Computed values

AM05 run on LiAgGa₂Te₄ (I4̄, No. 82), point defect Mn_Ag, 1 in 4 (remark: doubtful: it includes the strain energy of another functional's geometry) finished: substitution energy = 1.25 eV
PBE run on CuAlNCl (P3m1, No. 156), (112̄0) surface plane, 6.5 Å film finished: theoretical direct gap Eg,dir = 1.494 eV
PBE run on Hf₂Ga (I4/mcm, No. 140) finished: average DOS within approximately ±0.4 eV of the Fermi level = 0.931 states/eV per atom
MACE-MPA-0 (machine-learned potential) run on ordered GaAl₀.₅In₀.₅O₃ (Cm, No. 8) finished: volume per atom = 11.6 Å^3/atom